{"formula": "UZrO4", "sg": "P-1", "xc": "DFT (r2SCAN)", "mean voltage with Li down to 0.05 V [V]": 0.40, "capacity for Li down to 0.05 V [mAh/g]": 273, "change of volume with Li down to 0.05 V [%]": 39}
{"formula": "MnPa2O6", "sg": "Immm", "xc": "r2SCAN+rVV10", "mean voltage with Li down to 0.05 V [V]": 0.39, "capacity for Li down to 0.05 V [mAh/g]": 525, "change of volume with Li down to 0.05 V [%]": 81}